Computed values

Ni5CoGe3 in Amm2, No. 38 / DFT (PBEsol) / D(E) averaged from about 0.2 eV below to about 0.2 eV above E_F 0.626 states/eV per atom / spin polarisation in the vicinity of the Fermi level -3.12 % / maximum site-projected spin moment 0.516 μB
Ta2W7 in P-3m1 / r2SCAN meta-GGA / D(E) averaged from about 0.2 eV below to about 0.2 eV above E_F 0.322 states/eV per atom